Calculated properties

| compound | symmetry | system | functional | result |
|---|---|---|---|---|
| monoclinic SrCuMnSe$_{3}$ | P2$_{1}$/m | (010) surface plane, 7.8 Å thick film | PBEsol | work function Φ 4.1 eV |
| trigonal TiNb$_{3}$Co$_{8}$ | P3m1 | - | PBEsol | DOS near E$_{F}$ (about ±0.4 eV) 1.441 states/eV per atom; spin polarisation near the Fermi level -7.08 %; largest local magnetic moment (spin contribution) 0.670 μ_B |
| tetragonal ScZrBi | I4/mmm | - | r2SCAN | length of lattice vector a 4.237 Å; unit-cell edge length c 16.20 Å |
| rhombohedral Sc$_{2}$Ag$_{2}$C | R$\bar{3}$m | - | PET-OMAD-S (machine-learned potential) | formation enthalpy -0.3 eV/atom |